We ran PET-OMAD-S (machine-learned potential) on TaW2Mo in Immm (at 4 GPa) and found that its lowest zone-centre optic mode frequency (negative when imaginary) is 146.4 1/cm.
When Rb4SeSO6 in P3m1 is calculated with HSE, the theoretical electronic band gap is 5.6 eV.
When MgScAuCu in F-43m (keeping the MgScIrCu lattice) is calculated with HSE, the theoretical electronic band gap is 0.0 eV.
When CsRb2AsF6 in R3 is calculated with SevenNet-0 (machine-learned potential) (remark: without LO-TO splitting), the highest Γ-point phonon frequency is 471 1/cm.
When Sn5SSe3Te in I4mm is calculated with HISS, the theoretical electronic band gap is 0.3 eV.
We ran PET-OMat-S (machine-learned potential) on ScZr4TaSi4 in P4/m and found that its Hill shear modulus is 84.20 GPa, its isotropic Young's modulus in the Voigt–Reuss–Hill (VRH) scheme is 208.7 GPa, its stiffness matrix element C11 is 251.3 GPa, its stiffness matrix element C12 is 71.35 GPa, its stiffness matrix element C13 is 90.79 GPa and its stiffness matrix element C33 is 195.7 GPa.
We ran GGA-PBEsol on MgAg2GeSSe3 in Cm and found that its formation enthalpy is -0.4 eV atom⁻¹.
When In3BN2P2 in P-4m2 ((001)-plane biaxial strain: +1.5%, cell clamped out of plane) is calculated with HISS+SOC, the E(ε) − E(0) is 6.325 meV per atom and the average in-plane stress (tensile positive) is 4.003 GPa.